First-principles data

Cu2SiS3 in Fdd2, Te substituting for S (site 3 of 3), 1 in 12 | HSE | unit-cell parameter a 7.564 Å | lattice parameter b 22.68 Å | lattice constant c 10.37 Å | average distance from the impurity site to the 4 nearest atoms 2.554 Å | relative change in volume per atom 3.907 %
tetragonal MgF2 | HSE | unit-cell parameter a 4.641 Å | lattice constant c 3.054 Å [experiment: a = 4.62 Å (tP6)]
trigonal PbPoMnO6 in P312, trigonal | r²SCAN | unit-cell parameter a 5.252 Å | lattice constant c 5.380 Å
monoclinic GaAl2Sb3 in Cc, monoclinic | HSE | unit-cell parameter a 7.544 Å | lattice parameter b 13.07 Å | lattice constant c 7.544 Å | ρ 4.632 g/cc | average distance from each atom to its closest neighbor 2.664 Å | lattice parameter β (conventional cell) 109.5 °